Computed values

Within DFT-PBEsol, VFe₂Pd₆ (space group No. 69) (remark: doubtful) is found to have a cell volume per atom of 13.7 Å³/atom. ZrCoBC (space group No. 129) was studied in PBEsol+DMFT, where its maximum dynamically screened moment of a d shell in the paramagnetic state equals 0.131 μ_B, its largest instantaneous d-electron local moment equals 1.413 μ_B and its quasiparticle mass enhancement equals 1.322. AgCuS₆ (space group No. 2) was studied in r²SCAN+D3(BJ), where its lattice constant a equals 3.580 Å, its lattice parameter b equals 6.661 Å and its length of lattice vector c equals 7.287 Å. Within BEEF-vdW, Cu₃CdSn₂O₆ (space group No. 99) is found to have an electronic density of states near the Fermi level (within about 0.4 eV) of 0.256 states/eV per atom. A neutral aluminum vacancy (11-fold site) in gamma-Cu₉Al₄ (52-atom supercell, Al-rich conditions) was studied in DFT (LDA) (remark: doubtful), where its energy of formation equals 2.91 eV. Within r²SCAN+SOC, Cu substituting for Ti in Ti2GaC MAX phase (space group P63/mmc) (1 in 16) (remark: doubtful: it includes the strain energy of another functional's geometry) is found to have a substitutional energy of 3.70 eV. A neutral cesium vacancy (next to 4 Au, 6 Cs and 4 I) in Cs₃Au₂I (space group No. 123) (24-atom host supercell, chemical potentials taken from the elemental phases) was studied in DFT-PBEsol (remark: doubtful: the cell, or its vacuum, may be too small for this result), where its energy of formation equals 2.01 eV. An arsenic-for-iron substitution (site 2 of 2) in 6H-BaFeO₃ (on 1 of 6 sublattice sites) was studied in BEEF-vdW, where its electronic density of states near the Fermi level (within about 0.4 eV) equals 0.222 states/eV per atom, its electron spin polarization in an energy window around E_F equals -90.74 %, its total spin moment m_s of the cell equals 17 μ_B and its largest atomic spin magnetic moment equals 3.712 μ_B. Within r²SCAN+rVV10+SOC, a two-dimensional crystal of W₄MoS₇Se₃ (space group No. 8) (2-layer) (remark: doubtful) is found to have a valence band maximum below the vacuum level of 5.56 eV. A tin-for-platinum substitution in A15 Cr₃Pt (space group No. 223) (x_Sn = 25%) was studied in DFT-r2SCAN, where its electronic density of states near the Fermi level (within about 0.4 eV) equals 1.092 states/eV per atom. Within SevenNet-0 (machine-learned potential), Ga₂BiSbO₈ (space group No. 65) is found to have a VRH shear modulus G of 71.32 GPa, a Young's modulus (Voigt–Reuss–Hill average) of 184.6 GPa, an isotropic Poisson ratio (VRH) of 0.294, a longitudinal wave velocity of the polycrystalline aggregate of 5.908 km/s, a transverse elastic wave velocity in the polycrystal of 3.188 km/s and a θ_D from elastic constants of 465.4 K. SrCu₂SiS₄ (space group No. 121) was studied in SG4 (remark: doubtful: it includes the strain energy of another functional's geometry), where its formation enthalpy equals -0.85 eV per atom. Within DFT-PBEsol, an aluminum-for-nickel substitution in shandite-type Ni₃In₂Se₂ (on 1 of 12 sublattice sites) is found to have a substitutional energy of 0.25 eV. Within DFT-HSE06, Sr substituting for Ba in Ba2IrPt3Ge4 (space group P-4m2) (1 in 8) is found to have an electronic density of states near the Fermi level (within about 0.4 eV) of 0.405 states/eV per atom. Within DFT-HSE06, a GaAl₄As₂Sb₃(010) slab (space group No. 8) (6.3 Å slab) is found to have an EA of 4.74 eV. Within mBEEF, a tin-for-germanium substitution in FeGaGe (space group No. 70) (x_Sn = 25%) is found to have an electronic density of states near the Fermi level (within about 0.4 eV) of 0.462 states/eV per atom, an electron spin polarization in an energy window around E_F of -19.27 %, a total spin moment m_s of the cell of 5.551 μ_B and a largest atomic spin magnetic moment of 1.689 μ_B.